First-principles data

Task: estimate the GGA-PBEsol result for the (100) surface of ZrGeTe [P4/nmm] (3.9 Å film).
Answer: work function φ 4.47 eV

Q: What does GGA-PBE give for the (110) surface of rock-salt HfC [Fm-3m] (11.3 Å film)?
A: The work function φ is 3.60 eV.
Measurements on HfC (Fm-3m) find a work function of 3.47 eV (298 K).

Q: What does GGA-PBE give for the (110) surface of IrNi2Cu [Pmmm] (6.4 Å film)?
A: The work function φ is 5.13 eV.

Q: What does GGA-PBEsol give for a (112̄0) slab of ordered Hf₀.₅Zr₀.₅N [#187] (4.7 Å film)?
A: The work function φ is 3.75 eV.

Task: estimate the DFT-LDA result for a (001) slab of dicobalt carbide (Co₂C) [#58] (5.7 Å film).
Answer: work function φ 5.47 eV

Q: What does DFT-LDA give for a (110) slab of NbTaTiC₃ [#107] (4.4 Å film)?
A: The work function φ is 3.66 eV.

Task: estimate the DFT-LDA result for a sheet of Hf2VS3Te3 [Cm] (1 layer) (remark: doubtful).
Answer: work function φ 5.34 eV

Task: estimate the PW91 result for the (100) surface of HfWTe8 [P422] (6.5 Å film).
Answer: work function φ 4.67 eV